Compound, Space group, Theory, Remark, Formation energy [eV/atom], measured
Ag9 Au1 In1 Sn1, "Pm, No. 6", r²SCAN, doubtful: it includes the strain energy of another functional's geometry, -0.01, -
Cs2 N2 S1 Zn3, "P6/mmm, No. 191", GGA-PBEsol, doubtful: it includes the strain energy of another functional's geometry, -0.14, -
AuGaS2, P3m1, PET-MAD-S 1.6 (machine-learned potential), -, -0.32, -
Mg1 O4 Sr3, "P4/mmm, No. 123", SevenNet-0 (machine-learned potential), -, -2.59, -
ZnGa2GeO6, I4/m, GGA-PBEsol, -, -1.28, -
RbLaSn2O6, P4/mmm, GGA-PBEsol, -, -2.16, -
AuNiAl4, Cccm, GGA-PBEsol, -, -0.37, -
Bi2 Cr1 Mn1, "Pnnm, No. 58", GGA-PBEsol, -, 0.37, -
In2 Pt8 Te1, "P4/mmm, No. 123", SevenNet-0 (machine-learned potential), -, -0.30, -
Nb2CIn MAX phase, P63/mmc, LAK, doubtful: it includes the strain energy of another functional's geometry, -0.51, -
Co1 Ru1 Si4, "R3̄m, No. 166", GGA-PBE, -, -0.36, -
Ni1 Sb2 Tl1, "P4̄m2, No. 115", SevenNet-l3i5 (machine-learned potential), -, 0.17, -
C5 Ta3 Zr2, "C2/m, No. 12", GGA-PBE, doubtful: it includes the strain energy of another functional's geometry, -0.82, -
Bi5 Sb3 Se12, "Pm, No. 6", PW91, doubtful: it includes the strain energy of another functional's geometry, -0.32, -
O3 Si1 Zn1, "Pnma, No. 62", SevenNet-0 (machine-learned potential), -, -2.02, O3 Si1 Zn1 (phase not stated): formation enthalpy = -294.6 kcal/mol (298 K)
Se1 Te1 Zr1, "P3m1, No. 156", optB88-vdW, doubtful: it includes the strain energy of another functional's geometry, -1.17, -